Simulation summary

| Crystal | Symmetry | System | Functional | Remark | Result |
|---|---|---|---|---|---|
| Cr3Pd7 | C2/m | (110) surface, 14.9 Å film | r²SCAN+rVV10 | not the ground state; doubtful: it includes the strain energy of another functional's geometry | specific surface energy 2.1 J/m^2 |
| Ga2 La5(110) surface | Ibam | t_film = 14.0 Å | HSE06 | - | work function Φ 2.9 eV |
| Co1 Ga2 Ti6 | P-62m | neutral Ti vacancy (13-fold site), relative to the pure elements, supercell of 27 atoms | HSE06 | doubtful: it includes the strain energy of another functional's geometry | defect formation energy 2.5 eV |
| Br1 Cl2 Nb1 O1 | C2 | neutral O vacancy, supercell of 30 atoms | rVV10 | - | maximum displacement of a host atom from its unrelaxed position 0.348 Å |
| In2PAs | Cm | (010) surface, 10.6 Å film | r²SCAN+D3(BJ)-ATM | - | calculated E_gap 1.2 eV |
| CeO | Fm-3m | (001) surface, 12.3 Å film | LDA | doubtful: it includes the strain energy of another functional's geometry | specific surface energy 1.5 J/m^2 |
| rock salt TiC | Fm-3m | Cr replacing Ti, doped with 12.5% chromium | LDA | doubtful: the smearing may have much effect on the result | total magnetic moment per cell 0.000 μB; maximum local spin moment 0.000 μB |
| 4H-SnS₂ | - | B replacing Sn, on 1 of 8 sublattice sites | r²SCAN+rVV10 | - | total magnetic moment per cell 1 μB; maximum local spin moment 0.272 μB |
| L12 NbRh₃ | - | Pd replacing Nb, doped with 25% palladium | PBEsol+DMFT | - | maximum long-time d-shell magnetic moment in the paramagnetic phase 0.083 μB; maximum short-time (τ = 0) d-shell moment 1.704 μB |
| C14 HfFe2 | P63/mmc | (10-10) surface, 4.2 Å film | r²SCAN+rVV10 | - | electronic DOS in a window of about ±0.2 eV centered on the Fermi energy 0.913 states/eV per atom; spin polarization near the Fermi level -28.69 %; maximum local spin moment 2.939 μB |
| Bi2 Mg1 Ni2 Zr1 | I-42d | - | LDA | doubtful: it includes the strain energy of another functional's geometry | formation energy per atom -0.4 eV per atom |
| Ga1 In3 N4 | P-4m2 | neutral N interstitial, relative to the pure elements, supercell of 32 atoms | r2SCAN | - | defect formation energy 3.6 eV |
| Pd4 Y1 Zn8 | C2/m | Cd replacing Zn (12-fold site), on 1 of 16 sublattice sites | HSE06 | - | substitution energy E_sub 0.4 eV |
| Se4 Ti5 | I4/m | Si replacing Ti (12-fold site), on 1 of 15 sublattice sites | r2SCAN | - | electronic DOS in a window of about ±0.4 eV centered on the Fermi energy 0.673 states/eV per atom |
| Cd3 Hg1 S3 Se1(010) surface | Cm | t_film = 4.2 Å | vdW-DF2 | doubtful: it includes the strain energy of another functional's geometry | specific surface energy 0.3 J/m^2 |
| Se1 Si2 | P2₁/m | - | HSE06 | - | calculated E_gap 0.5 eV |